Simulation summary

We ran r2SCAN on r2SCAN+rVV10 geometries on a Hf atom (in C13H17HfO; bonded to O and 10 C, and to O of the surface) of the adsorbed product of the step O-H* + Hf(MeCp)2Me(OMe) → O-Hf(MeCp)2(OMe)* + CH4 on monoclinic HfO2(-111) hydroxylated to 2.3 bridged and 2.3 terminal OH groups/nm² (at a coverage of 0.76/nm²) (remark: the product may have lower forms) and found that its ground-state Bader charge of Hf is 2.32 e, its QTAIM charge of Hf in the presence of the core hole, including the hole's charge is 2.27 e and its ΔN_Bader of the adsorbate (core-hole state minus ground state, overestimates charge transfer) is 0.27.